According to r2SCAN, LiGeSbTe3 (space group P3m1, trigonal) has a bulk modulus of 34 GPa.
At the r2SCAN level, InPd2Te (space group P21/c, monoclinic) shows a bulk modulus of 84 GPa.
At the r2SCAN level, Co4Fe5Ge (space group R-3m, rhombohedral) shows a bulk modulus of 207 GPa.
According to r²SCAN+D4, Sc2C (space group P-3m1, trigonal) has a bulk modulus of 84 GPa.
At the r2SCAN level, Al2HfO5 (space group Cmcm) shows a bulk modulus of 178 GPa.
At the r²SCAN+U level, V2Si2O7 (space group P-1, triclinic) shows a bulk modulus of 175 GPa.
At the r²SCAN+rVV10 level, Al2Ge4O11 (space group P-1, triclinic) shows a bulk modulus of 191 GPa.
At the r²SCAN+rVV10 level, SrAg2GeTe4 (space group I222) shows a bulk modulus of 34 GPa.